Computed values

Zr3RuIr2Ga3 [P-62m] | r2SCAN meta-GGA | mean ε2 over 800–2500 nm (interband only, no Drude term): 34
Sc2MnIn [P4/mmm] | r2SCAN meta-GGA | mean ε2 over 800–2500 nm (interband only, no Drude term): 24